DFT results

Compound; Space group; Case; Functional; Remark; Result
PbMn2F6; P-31m; spins alternating (0001) planes; optB88-vdW; -; magnetic moment per atom 0.0 μB/atom
AlRhCo3Ti3; C222_1, No. 20; -; PBEsol; -; magnetic moment per atom 0.3 μB/atom
AlAuAg2Sc4; R-3m, No. 166; -; HSEsol+SOC; -; average volume per atom 19 Å³ per atom
HgPb4O5; I4/m, No. 87; -; PBEsol; doubtful; average nearest-neighbor distance 2.320 Å
IrPdCoFe3; P3m1, No. 156; -; PET-OMat-S (machine-learned potential); without LO-TO splitting; ω_max(Γ) 241 cm⁻¹
AgScSrTe3; Cmcm, No. 63; -; rVV10; doubtful: it includes the strain energy of another functional's geometry; E_f -1.0 eV per atom
NiTa2O6; Cmmm; -; PET-OMat-S (machine-learned potential); not the ground state; "modulus of rigidity (Hill average) 81.31 GPa; isotropic Young's modulus in the Voigt–Reuss–Hill (VRH) scheme 212.4 GPa; isotropic Poisson ratio (VRH) 0.306; polycrystalline longitudinal sound velocity 5.977 km/s; shear sound speed (polycrystalline) 3.159 km/s; ΘD (elastic) 463.1 K"
Mo13Nb3; Amm2, No. 38; at 10 GPa; HSE06; -; theoretical bandgap 0.0 eV
C6H5BrN2; P-1, No. 2; -; rVV10; -; average volume per atom 12 Å³ per atom
Au4Nb; I4/mmm, No. 139; -; rMS-RPBEl; -; density of states within about 0.2 eV of the Fermi energy 0.476 states/eV per atom
1T-ZrTe2; P-3m1; -1% uniaxial strain along [11-20]; rev-vdW-DF2; -; average volume per atom 30 Å³ per atom
Hf6CoS2; P-62m; -; PET-OMat-S (machine-learned potential); -; "modulus of rigidity (Hill average) 63.22 GPa; isotropic Young's modulus in the Voigt–Reuss–Hill (VRH) scheme 163.3 GPa; elastic tensor component C11 196.2 GPa; elastic tensor component C12 74.25 GPa; elastic tensor component C13 110.2 GPa; elastic tensor component C33 201.2 GPa"
HfMn2Cu; P4/mmm; -; PBEsol; -; E_f 0.1 eV per atom
Fe5Sc; P6/mmm, No. 191; +3% shear strain between [1-100] and [11-20]; r²SCAN; -; "average nearest-neighbor distance 2.500 Å; minimum first-shell coordination distance d_min of Fe 2.434 Å; maximum first-shell Fe–neighbour separation r_max 2.498 Å"
Ta4Mo3; C2/m; -; PBEsol; -; theoretical bandgap 0.0 eV
CoTaSi; P4/nmm, No. 129; -; LDA; -; theoretical bandgap 0.0 eV